According to rev-vdW-DF2//r2SCAN+rVV10, the etch step (*O)3SiF + HF(g) + NH3(g) → (*O)2SiF2 + *OH + NH3(g) (HF breaking the Si-O back bond, with NH3 as the proton's relay) on amorphous SiO2 with a free OH density of 1.4 nm⁻² (at the Si that starts bonded to F at 1.58, O at 1.62, O at 1.64 and O at 1.66 Å, whose 1.66 Å bond breaks, 1.45 nm² cell) (remark: not checked against measurements; one patch of a glass that a learned potential made; one site of one small amorphous model; the surface is metastable, as it has a lower form) has a combined adsorption energy E_ads of both molecules in the pre-reaction complex (negative if favourable) of -1.32 eV, a reaction energy ΔE at the most favourable site found (isolated reactants to isolated products) of -1.69 eV and a reaction energy from separated reactants to adsorbed products of -2.22 eV. At the rev-vdW-DF2//r2SCAN+rVV10 level, the etch step (*N)2(*NH)GeF + HF(g) + H2O(g) → (*N)2GeF2···*NH2 + H2O(g) (HF adding across the Ge-N back bond (to *NH), with H2O as the proton's relay; Ge in place of the reacting Si atom) on (0001) surface of β-Si3N4 terminated by NH2 (6.0 nm⁻²) and NH (6.0 nm⁻²) (1.50 nm² cell) (remark: not checked against measurements; a proton is already shared or passed in the adsorbed state) shows a combined adsorption energy E_ads of both molecules in the pre-reaction complex (negative if favourable) of -1.29 eV.